{"formula": "CsAuF6", "sg": "F-43m", "xc": "r2SCAN meta-GGA", "shear modulus of elasticity [GPa]": 1, "Young's modulus (Y) [GPa]": 4}
{"formula": "tetragonal BaBe2P2", "sg": "#139", "xc": "HSE06 hybrid DFT", "calculated band gap E_g [eV]": 0.81}